DFT results

rhombohedral Cd2SSe [R-3m] by PBE -> crystal density 6.323 g/cm3, average nearest-neighbor distance 2.787 Å, cell parameter a 3.963 Å, lattice constant c 19.45 Å, mean distance between the cadmium site and the 6 closest atoms 2.805 Å
HfSnO4 [R-3m] by PBEsol -> crystal density 9.274 g/cm3, average nearest-neighbor distance 2.175 Å, cell parameter a 3.535 Å, lattice constant c 35.86 Å, mean distance between the tin site and the 8 closest atoms 2.202 Å
K3BaSe2Cl [P4/mmm] by PBEsol -> crystal density 2.801 g/cm3, average nearest-neighbor distance 3.175 Å, cell parameter a 6.478 Å, lattice constant c 6.329 Å, mean distance between the chlorine site and the 6 closest atoms 3.214 Å
FePd [R-3m], spins alternating (11-20) planes by PBEsol -> crystal density 10.19 g/cm3, average nearest-neighbor distance 2.595 Å
cubic Nb3Sb (niobium antimonide) [Pm-3n], (001) biaxial strain, ε = +1.6% by PBEsol -> crystal density 9.078 g/cm3, average nearest-neighbor distance 2.698 Å, shortest center-to-vertex distance in the Nb coordination polyhedron 2.590 Å, distance from Nb to its farthest first-shell neighbor 3.246 Å, lattice strain perpendicular to the (001) planes -1.062 % [experiment: unstrained Nb3Sb (β-W, Pm-3n): density = 8.83 g/cm³]
tetragonal beryllium monosulfide [P42/mnm] by r2SCAN -> crystal density 2.253 g/cm3, average nearest-neighbor distance 2.088 Å, cell parameter a 5.913 Å, lattice constant c 3.463 Å, mean distance between the sulfur site and the 4 closest atoms 2.112 Å [experiment: BeS (cubic, F-43m): density = 2.36 g/cm³ (298 K)]
orthorhombic Li2AgAs (lithium silver arsenide) [Cmcm] by PBE -> crystal density 4.546 g/cm3, average nearest-neighbor distance 2.619 Å, cell parameter a 7.686 Å, b lattice parameter 6.820 Å, lattice constant c 5.481 Å, mean distance between the arsenic site and the 10 closest atoms 2.820 Å
trigonal Ru-Ni compound Ru2Ni [P-3m1] by PBE -> crystal density 11.07 g/cm3, average nearest-neighbor distance 2.620 Å, cell parameter a 2.661 Å, lattice constant c 6.382 Å, mean distance between the nickel site and the 12 closest atoms 2.645 Å
monoclinic anhydrous lithium hydroxide [P21/m] by PBE+D3(BJ) -> crystal density 1.878 g/cm3, average nearest-neighbor distance 1.297 Å, cell parameter a 2.859 Å, b lattice parameter 3.005 Å, lattice constant c 5.049 Å, conventional unit cell angle β 102.4 ° [experiment: LiOH (P4/nmm): density = 1.46 g/cm³]
CaTaFe4 [F-43m], +2% biaxial strain in the (001) plane by PBEsol -> crystal density 8.885 g/cm3, average nearest-neighbor distance 2.546 Å, shortest center-to-vertex distance in the Fe coordination polyhedron 2.412 Å, distance from Fe to its farthest first-shell neighbor 2.489 Å, lattice strain perpendicular to the (001) planes -2.225 %
tetragonal CuMnVF6 (copper manganese vanadium fluoride) [P42nm] by r2SCAN -> crystal density 4.209 g/cm3, average nearest-neighbor distance 1.999 Å, cell parameter a 4.791 Å, lattice constant c 9.743 Å, mean distance between the copper site and the 6 closest atoms 2.172 Å
TaV3O8 [Cmmm] by PBEsol -> crystal density 6.268 g/cm3, average nearest-neighbor distance 1.933 Å, cell parameter a 6.483 Å, b lattice parameter 6.517 Å, lattice constant c 5.791 Å, mean distance between the tantalum site and the 6 closest atoms 1.986 Å
hexagonal KCuI3 (potassium copper iodide) [P63/mmc] by PBEsol -> crystal density 4.812 g/cm3, average nearest-neighbor distance 2.966 Å, cell parameter a 7.564 Å, lattice constant c 6.733 Å, mean distance between the potassium site and the 12 closest atoms 3.896 Å
Na2Ag8Te3Se3 [Pmm2] by PBEsol -> crystal density 6.797 g/cm3, average nearest-neighbor distance 2.776 Å, cell parameter a 4.147 Å, b lattice parameter 10.66 Å, lattice constant c 8.447 Å, mean distance between the sodium site and the 20 closest atoms 3.822 Å
orthorhombic AsGa3N2 [Imm2] by PBEsol -> crystal density 5.990 g/cm3, average nearest-neighbor distance 2.035 Å, cell parameter a 3.431 Å, b lattice parameter 10.38 Å, lattice constant c 4.859 Å, average distance from the Ga site to its first coordination shell 1.999 Å
tetragonal CoIr3Ni2Si3 (cobalt iridium nickel silicide) [I-4m2] by PBEsol -> crystal density 11.21 g/cm3, average nearest-neighbor distance 2.360 Å, cell parameter a 3.874 Å, lattice constant c 16.52 Å, mean distance between the iridium site and the 4 closest atoms 2.377 Å
orthorhombic AlGaNSb [Pmm2] by PBEsol -> crystal density 5.301 g/cm3, average nearest-neighbor distance 2.134 Å, cell parameter a 3.223 Å, b lattice parameter 3.978 Å, lattice constant c 5.680 Å, mean distance between the nitrogen site and the 4 closest atoms 1.997 Å
cubic Au-Cd compound AuCd3 [Pm-3m], (001) biaxial strain, ε = -1.6% by PBEsol -> crystal density 11.69 g/cm3, average nearest-neighbor distance 2.956 Å, shortest center-to-vertex distance in the Cd coordination polyhedron 2.956 Å, distance from Cd to its farthest first-shell neighbor 3.014 Å, lattice strain perpendicular to the (001) planes 2.201 % [experiment: unstrained AuCd3 (Cu3P type, P63cm): density = 10.88 g/cm³ (X-ray density, X-ray diffraction)]
half-Heusler MnNiSb [F-43m], uniaxial strain ∥ [001]: -1.2% by PBEsol -> crystal density 7.979 g/cm3, average nearest-neighbor distance 2.515 Å, shortest center-to-vertex distance in the Mn coordination polyhedron 2.515 Å, distance from Mn to its farthest first-shell neighbor 2.515 Å, average transverse strain 0.410 % [experiment: unstrained MnNiSb (C1_b half-Heusler, F-43m): density = 7530 kg/m³]
hexagonal AlB5P6 [P-62m] by PBE+D3(BJ) -> crystal density 2.256 g/cm3, average nearest-neighbor distance 1.893 Å, cell parameter a 5.759 Å, lattice constant c 6.839 Å, average distance from the P site to its first coordination shell 1.875 Å
CoFe [R-3m] by PBEsol -> crystal density 8.744 g/cm3, average nearest-neighbor distance 2.477 Å, cell parameter a 2.501 Å, lattice constant c 12.08 Å, minimum distance from Co to any other atom 2.477 Å [experiment: CoFe (phase not stated): density = 8.3 g/cm³ (Permendur, nominal 50% Co)]
cubic Mn-Rh-Hg compound MnRhHg2 [Fm-3m], under 3 GPa pressure by PBE -> crystal density 13.53 g/cm3, average nearest-neighbor distance 2.814 Å, mean distance between the mercury site and the 8 closest atoms 2.814 Å
monoclinic Pb2SSe3Zn2 [Pm] by PBE -> crystal density 6.595 g/cm3, average nearest-neighbor distance 2.617 Å, cell parameter a 7.114 Å, b lattice parameter 3.927 Å, lattice constant c 7.889 Å, conventional unit cell angle β 111.5 °
tetragonal Pb2HfTiO6 (lead hafnium titanium oxide) [P4mm] by r2SCAN -> crystal density 9.094 g/cm3, average nearest-neighbor distance 2.049 Å, cell parameter a 5.653 Å